First-principles data

GaY<sub>3</sub>O in No. 221 was studied in r²SCAN, where its formation energy equals -1.53 eV per atom.

Within r2SCAN+rVV10, LaAgSnTe3 in Cmcm is found to have a hole eff. mass (a direction) of 0.24 m₀, an effective mass of holes in the b direction of 0.60 m₀ and a c-axis hole mass m<sub>h</sub>,c of 1.4 m₀.

Within r²SCAN, Ga<sub>2</sub>Pd<sub>2</sub>MgSr in No. 164 is found to have a n(Pd 4d) per atom summed over filled states of 9.4, a mean energy of the filled palladium 4d states measured from the Fermi level of -3.33 eV, a n(Ga 4s) per atom summed over filled states of 1.5, a mean energy of the filled gallium 4s states measured from the Fermi level of -6.32 eV, a n(Ga 4p) per atom summed over filled states of 2.6 and a mean energy of the filled gallium 4p states measured from the Fermi level of -2.44 eV.

Within r²SCAN, Cu<sub>3</sub>Ca<sub>2</sub>As<sub>4</sub> in No. 72 is found to have a formation energy of -0.65 eV per atom.